CuAu6Al in No. 65 was studied in DFT (r2SCAN), where its electric field gradient Vzz at Cu equals -1.68 ×10²¹ V/m², its η of the EFG at Cu equals 0.94, its Cu quadrupolar coupling magnitude equals 8.93 MHz, its highest NQR transition frequency for Cu equals 5.08 MHz, its electric field gradient Vzz at Al equals 1.70 ×10²¹ V/m² and its η of the EFG at Al equals 0.07. Within DFT (r2SCAN), Pd5Pt2Cu5 in No. 12 is found to have a resistivity–mean free path product along the worst axis of 16.5 ×10⁻¹⁶ Ω m². Within DFT (r2SCAN), BaCu5Si2 in No. 71 is found to have a mean Bader effective charge QB of Ba of 1.26 e, a mean Bader effective charge QB of Cu of -0.18 e and a mean Bader effective charge QB of Si of -0.19 e. Within r2SCAN+U, BaV2SbO8 in No. 147 is found to have a resistivity–mean free path product along the worst axis of 326 ×10⁻¹⁶ Ω m² and a spin polarization of the current of 66 %. LiLaSbH in No. 129 was studied in DFT (r2SCAN), where its ab-plane hole mass equals 0.50 m₀ and its hole effective mass along [001] equals 0.19 m₀. Within r2SCAN+U, FeTiRuO6 in No. 163 is found to have an electron effective mass in the ab plane of 2.6 m₀ and an electron effective mass along c of 2.1 m₀. Within r2SCAN shifted to the HSE06 gap, K2Pt(CN)4Cl2 in P21/c is found to have a direct absorption edge (α = 1 μm⁻¹) of 4.32 eV, a theoretical onset energy in excess of the band gap Eg of 0.35 eV, a direct absorption edge (α = 10 μm⁻¹) of 5.13 eV, an optical absorption coefficient for vertical transitions at a wavelength of 589 nm of 0.00 per μm and a limiting efficiency of a 0.5-micrometre-thick solar cell based on the direct absorption spectrum of 0.0 %. WC-type VN was studied in DFT (r2SCAN), where its interband ε2 averaged over 800–2500 nm equals 12. Within DFT (r2SCAN), Zr2Si in No. 139 is found to have a mean Bader effective charge QB of Zr of 0.99 e and a mean Bader effective charge QB of Si of -1.97 e. Within r2SCAN shifted to the HSE06 gap, K4CdPd3O8 in No. 12 is found to have a theoretical onset energy in excess of the band gap Eg of 0.52 eV, a direct absorption edge (α = 10 μm⁻¹) of 2.78 eV, an optical absorption coefficient for vertical transitions at a wavelength of 589 nm of 0.00 per μm and a limiting efficiency of a 0.5-micrometre-thick solar cell based on the direct absorption spectrum of 10.9 %. Within hybrid DFT (HSE06), Rb2AgRhF6 in No. 225 is found to have a theoretical electronic band gap of 3.8 eV. PdSn4Se3 in Pm was studied in r2SCAN+rVV10, where its density equals 6.86 g cm⁻³. Ca2AgIn3 in No. 25 was studied in DFT (r2SCAN), where its calcium 3d density of states at the Fermi energy per eV per calcium atom equals 0.34, its silver 4d density of states at the Fermi energy per eV per silver atom equals 0.039, its indium 5s density of states at the Fermi energy per eV per indium atom equals 0.027 and its indium 5p density of states at the Fermi energy per eV per indium atom equals 0.40. Within r2SCAN+U, MgV2(PO4)2 in No. 15 is found to have an average atomic basin volume of magnesium from Bader analysis of 5.2 Å3, an average atomic basin volume of vanadium from Bader analysis of 10.9 Å3, an average atomic basin volume of phosphorus from Bader analysis of 2.7 Å3 and an average atomic basin volume of oxygen from Bader analysis of 14.3 Å3. Li3CoMn2O6 in No. 5 was studied in r2SCAN+U, where its electron effective mass at 7° from the a axis equals 4.6 m₀, its electron effective mass at 7° from c* equals 22 m₀ and its effective mass of electrons along the crystallographic b axis equals 30 m₀. Within r2SCAN+U, BaTi8O16 in No. 82 is found to have a formation enthalpy of -3.3 eV/atom. The 99Ru Mössbauer parameters of V2RuRh9 in No. 123 was studied in DFT (r2SCAN), where its chemical isomer shift of Ru relative to ruthenium metal equals -0.10 mm/s, its electric quadrupole interaction parameter eQV_zz for ruthenium equals -0.08 mm/s, its electric field gradient Vzz at Ru equals -0.98 ×10²¹ V/m² and its η of the EFG at Ru equals 0.00. Within r2SCAN shifted to the HSE06 gap, RbAgSeO4 in No. 173 is found to have a direct absorption edge (α = 1 μm⁻¹) of 4.25 eV, a theoretical onset energy in excess of the band gap Eg of 0.42 eV, a direct absorption edge (α = 10 μm⁻¹) of 5.90 eV, an optical absorption coefficient for vertical transitions at a wavelength of 589 nm of 0.00 per μm and a limiting efficiency of a 0.5-micrometre-thick solar cell based on the direct absorption spectrum of 0.0 %. Within DFT (r2SCAN), Fe6Ge2P in No. 189 is found to have an electric field gradient Vzz at Ge of 8.24 ×10²¹ V/m², a η of the EFG at Ge of 0.00, a Ge quadrupolar coupling magnitude of 39.1 MHz, a highest NQR transition frequency for Ge of 6.51 MHz, an electric field gradient Vzz at P of -1.69 ×10²¹ V/m² and a η of the EFG at P of 0.00. Within r2SCAN+rVV10, C13H11Br2NO3S2 in No. 2 is found to have an average atomic basin volume of carbon from Bader analysis of 9.5 Å3, an average atomic basin volume of hydrogen from Bader analysis of 5.5 Å3, an average atomic basin volume of oxygen from Bader analysis of 17.2 Å3, an average atomic basin volume of nitrogen from Bader analysis of 12.9 Å3, an average atomic basin volume of sulfur from Bader analysis of 29.3 Å3 and an average atomic basin volume of bromine from Bader analysis of 34.0 Å3. Within DFT (r2SCAN), Zn3GaAl3 in No. 176 is found to have an ε2^inter(0.5 eV) of 287, an ε2^inter(0.75 eV) of 129, an ε2^inter(1 eV) of 68, an ε2^inter(1.25 eV) of 40, an ε2^inter(1.5 eV) of 26 and an ε2^inter(2 eV) of 12. ordered Sr0.5Ca0.5La in No. 160 was studied in DFT (r2SCAN), where its CIE L* equals 81, its CIE a* equals 1, its CIE b* equals 0.00 and its CIELAB chroma equals 1. Sc9S2 in No. 36 was studied in DFT (r2SCAN), where its number of electrons outside the atoms per formula unit equals 0.39. Within hybrid DFT (HSE06), Mg2Nb2VO8 in No. 15 is found to have a theoretical smallest direct gap of 2.00 eV. Within r2SCAN+U, Ba3Fe2ZrO8 in P-3m1 is found to have an elastic tensor component C11 of 167 GPa, an elastic tensor component C12 of 62.9 GPa, an elastic tensor component C13 of 56.1 GPa, an elastic tensor component C33 of 225 GPa, an elastic tensor component C44 of 35.0 GPa and an elastic tensor component C14 of -3.7 GPa. Within DFT (r2SCAN), RbNaPbO3 in No. 15 is found to have a first-neighbor distance r(Pb–O) of 2.03 Å, a first-neighbor distance r(Na–O) of 2.27 Å and a first-neighbor distance r(Rb–O) of 2.98 Å. Within DFT (r2SCAN), Ni2Cu6Au in No. 166 is found to have an intensity reflection coefficient at 450 nm of 63 %, an intensity reflection coefficient at 550 nm of 67 %, an intensity reflection coefficient at 633 nm of 66 % and an intensity reflection coefficient at 650 nm of 66 %. Within DFT (r2SCAN), RuPdAs6 in No. 12 is found to have a formation enthalpy of -0.3 eV/atom. Within r2SCAN+rVV10, SrCaRu in C2/m is found to have an elastic tensor component C46 of -3.5 GPa. Li4BiNiO6 in No. 5 was studied in r2SCAN+U shifted to the HSE06 gap, where its principal index of refraction at λ = 589 nm with vibration direction 39° from c equals 2.14, its refractive index for 589 nm light polarised at an angle of 17° to the b-axis equals 2.22 and its RI at 589 nm (vibration direction 18° from a) equals 2.40. Sr3Ga3Si2 in Cmcm was studied in DFT (r2SCAN), where its electric field gradient Vzz at Si equals -2.62 ×10²¹ V/m² and its η of the EFG at Si equals 0.26. La2HfPt4Si3 in P-4m2 was studied in DFT (r2SCAN), where its real part of the dielectric constant at a wavelength of 633 nm equals 2.8 and its optical dielectric constant (imaginary part, 633 nm) equals 15.